Q: What does r²SCAN give for planar-constrained hexagonal h-AlN with 6.25% of the cations replaced by Mg and 2.08% by Mo (stress-free, one quasi-random Al44Mg3MoN48 cell) (remark: not checked against measurements)?
A: The lattice parameter a is 3.312 Å and the c is 4.167 Å.

Q: What does PBEsol give for zinc blende BeO doped with 41.7% Mg on the cation sites (stress-free, one quasi-random Be28Mg20O48 cell) (remark: not checked against measurements)?
A: The lattice parameter a is 4.120 Å.

Task: estimate the LDA result for Zn/Ti co-doped zinc-blende Al0.67Sc0.33N (2.08% Zn and 2.08% Ti, as fractions of cation sites) (stress-free, one quasi-random Al30Sc16TiZnN48 cell) (remark: not checked against measurements).
Answer: lattice parameter a 4.503 Å

Task: estimate the LDA result for Ca-substituted wurtzite ZnS (25% cation-site substitution) (stress-free, one quasi-random Zn36Ca12S48 cell) (remark: not checked against measurements).
Answer: lattice parameter a 3.897 Å and c 6.182 Å

Task: estimate the PBEsol result for a BaTiO3-based perovskite alloy with 4 Ca on the Ba sublattice and 4 Hf on the Ti sublattice per 8 formula units (one quasi-random cell, stress-free, space group P1, pseudocubic axes a ≤ b ≤ c) (remark: not checked against measurements).
Answer: lattice parameter a 3.969 Å, b-axis length 3.993 Å, lattice constant c 4.054 Å and volume per f.u. 64.24 Å³

Q: What does LDA give for layered hexagonal GaN alloyed with Cr (16.7% of the cation sublattice), flat layers imposed (stress-free, one quasi-random Ga40Cr8N48 cell) (remark: not checked against measurements)?
A: The lattice parameter a is 3.315 Å and the c is 4.495 Å.

Q: What does r2SCAN+rVV10 give for Sc- and W-codoped o-HfO2 (Pca2₁), Sc at 12.5% and W at 6.25% of the cation sublattice (stress-free, one quasi-random Hf26Sc4W2O64 cell) (remark: not checked against measurements)?
A: The lattice parameter a is 5.231 Å, the b-axis lattice constant is 5.003 Å and the c is 5.035 Å.

Task: estimate the r2SCAN+rVV10 result for layered hexagonal AlN alloyed with Y (33.3% of the cation sublattice), flat layers imposed (clamped to the wurtzite phase's (0001) plane at +3% biaxial strain, one quasi-random Al32Y16N48 cell) (remark: not checked against measurements).
Answer: lattice parameter a 3.446 Å and c 4.676 Å

Q: What does PBEsol give for Ba- and Ta-codoped o-ZrO2 (Pca2₁), Ba at 6.25% and Ta at 12.5% of the cation sublattice (stress-free, one quasi-random Zr26Ta4Ba2O64 cell) (remark: not checked against measurements)?
A: The lattice parameter a is 5.289 Å, the b-axis lattice constant is 5.089 Å and the c is 5.092 Å.

Q: What does LDA give for rock-salt (B1) MgO in which 2 Mg are replaced by Ti and 2 Mg are removed, per 16 formula units (lowest arrangement found, stress-free, space group C2/m, pseudocubic axes a ≤ b ≤ c) (remark: not checked against measurements)?
A: The lattice parameter a is 4.149 Å, the b-axis length is 4.150 Å, the lattice constant c is 4.205 Å, the volume per f.u. is 18.10 Å³ and the largest deviation of α, β or γ from 90° is 0.8 deg.

Q: What does PBEsol give for zinc blende ZnO with Mn on 8.33% of the cation sites (stress-free, one quasi-random Zn44Mn4O48 cell) (remark: not checked against measurements)?
A: The lattice parameter a is 4.559 Å.

Q: What does r2SCAN+rVV10 give for Li/Ta co-doped zinc-blende AlN (8.33% Li and 8.33% Ta, as fractions of cation sites) (stress-free, one quasi-random Al40Li4Ta4N48 cell) (remark: not checked against measurements)?
A: The lattice parameter a is 4.417 Å.

Task: estimate the LDA result for a rutile TiO2 supercell (8 formula units) containing 1 oxygen vacancy and 2 Sc substituting for Ti (lowest arrangement found, (101) film clamped to the lattice of RuO2, space group P1, the ideal rutile cell's axes) (remark: not checked against measurements; the film keeps a shear from its dopants' order).
Answer: lattice parameter a 4.582 Å, b-axis length 4.433 Å and lattice constant c 3.047 Å

Task: estimate the LDA result for rock salt AlN with Ga on 16.7% of the cation sites and Gd on 16.7% of the cation sites (stress-free, one quasi-random Al32Ga8Gd8N48 cell) (remark: not checked against measurements).
Answer: lattice parameter a 4.247 Å

Task: estimate the r2SCAN+rVV10 result for a rutile TiO2 supercell (16 formula units) with 1 Y and 1 V substituting for Ti atoms (lowest arrangement found, stress-free, space group P1, the ideal rutile cell's axes a ≤ b) (remark: not checked against measurements; the rutile cell can't hold a distortion that may lower it).
Answer: lattice parameter a 4.614 Å, b-axis length 4.615 Å, lattice constant c 2.983 Å, volume per f.u. 31.76 Å³ and largest deviation of α, β or γ from 90° 0.8 deg

Task: estimate the r2SCAN+rVV10 result for rock salt Zn0.67Mg0.33O with S on 8.33% of the anion sites (stress-free, one quasi-random Zn32Mg16O44S4 cell) (remark: not checked against measurements).
Answer: lattice parameter a 4.321 Å

Task: estimate the r²SCAN result for sphalerite-type Zn0.67Mg0.33O with Al occupying 4.17% of the cation sublattice and compensating vacancies occupying 2.08% of it (stress-free, one quasi-random Zn29Mg16Al2O48 cell) (remark: not checked against measurements).
Answer: lattice parameter a 4.546 Å

Task: estimate the LDA result for sphalerite-type Zn0.67Mg0.33O with Si occupying 2.08% of the cation sublattice and compensating vacancies occupying 2.08% of it (stress-free, one quasi-random Zn30Mg16SiO48 cell) (remark: not checked against measurements).
Answer: lattice parameter a 4.493 Å

Task: estimate the PBEsol result for planar-constrained hexagonal h-GaN with 16.7% of the cations replaced by Zn and 16.7% by Ti (clamped to the wurtzite phase's (0001) plane at 0% biaxial strain, one quasi-random Ga32Zn8Ti8N48 cell) (remark: not checked against measurements).
Answer: lattice parameter a 3.211 Å and c 4.925 Å

Q: What does LDA give for Ca-substituted perovskite SrTiO3 (4 Ca on Sr sites per 8 formula units) (one quasi-random cell, (111) film clamped to the lattice of SrRuO3, space group P1, pseudocubic axes a ≤ b ≤ c) (remark: not checked against measurements)?
A: The lattice parameter a is 3.828 Å, the b-axis length is 3.834 Å, the lattice constant c is 3.864 Å and the volume per f.u. is 56.69 Å³.

Q: What does LDA give for layered hexagonal (held flat) ZnO with Mn on 4.17% of the cation sites (stress-free, one quasi-random Zn46Mn2O48 cell) (remark: not checked against measurements)?
A: The lattice parameter a is 3.376 Å and the c is 4.423 Å.

Q: What does r2SCAN+rVV10 give for Y- and V-codoped o-HfO2 (Pca2₁), Y at 6.25% and V at 6.25% of the cation sublattice (stress-free, one quasi-random Hf28Y2V2O64 cell) (remark: not checked against measurements)?
A: The lattice parameter a is 5.266 Å, the b-axis lattice constant is 5.018 Å and the c is 5.058 Å.

Q: What does LDA give for held-flat layered hexagonal AlN with 6.25% O substituting on the anion sublattice and 2.08% charge-compensating vacancies on the cation sublattice (clamped to the wurtzite phase's (0001) plane at -2% biaxial strain, Al47N45O3 cell) (remark: not checked against measurements)?
A: The lattice parameter a is 3.028 Å and the c is 4.442 Å.

Q: What does r²SCAN give for Li/Ti co-doped zinc-blende GaN (2.08% Li and 4.17% Ti, as fractions of cation sites) (stress-free, one quasi-random Ga45Ti2LiN48 cell) (remark: not checked against measurements)?
A: The lattice parameter a is 4.505 Å.